rhombohedral CaIr6Ga12 intermetallic in R-3m by r²SCAN → interband contribution to ε2 at 0.5 eV 50, interband contribution to ε2 at 0.75 eV 44, interband contribution to ε2 at 1 eV 30, interband contribution to ε2 at 1.25 eV 20, interband contribution to ε2 at 1.5 eV 14, interband contribution to ε2 at 2 eV 17
monoclinic strontium indium germanide Sr4In5Ge2 in P2/m by r²SCAN → interband contribution to ε2 at 3 eV 8.6, interband contribution to ε2 at 5 eV 5.4
Ca3Rh4In4 in I-43m by r²SCAN → interband contribution to ε2 at 0.5 eV 79, interband contribution to ε2 at 0.75 eV 48, interband contribution to ε2 at 1 eV 32, interband contribution to ε2 at 1.25 eV 26, interband contribution to ε2 at 1.5 eV 26, interband contribution to ε2 at 2 eV 11
monoclinic Pd6AgBi2 intermetallic in C2/m by r²SCAN → interband contribution to ε2 at 0.5 eV 96, interband contribution to ε2 at 0.75 eV 55, interband contribution to ε2 at 1 eV 36, interband contribution to ε2 at 1.25 eV 27, interband contribution to ε2 at 1.5 eV 22, interband contribution to ε2 at 2 eV 18
monoclinic Y2Cu7Zn3 intermetallic in P2/m by r²SCAN → interband contribution to ε2 at 3 eV 7.1, interband contribution to ε2 at 5 eV 7.3
rhombohedral As3PSc8Te4 in R-3m by r²SCAN → interband contribution to ε2 at 0.5 eV 5.7, interband contribution to ε2 at 0.75 eV 3.0, interband contribution to ε2 at 1 eV 2.0, interband contribution to ε2 at 1.25 eV 4.9, interband contribution to ε2 at 1.5 eV 10, interband contribution to ε2 at 2 eV 8.3
Sr2Ag3InGe4 in P-4m2 by r²SCAN → interband contribution to ε2 at 3 eV 13, interband contribution to ε2 at 5 eV 6.0
orthorhombic Ti3Pd5 intermetallic in Ibam by r²SCAN → interband contribution to ε2 at 0.5 eV 56, interband contribution to ε2 at 0.75 eV 38, interband contribution to ε2 at 1 eV 32, interband contribution to ε2 at 1.25 eV 26, interband contribution to ε2 at 1.5 eV 24, interband contribution to ε2 at 2 eV 23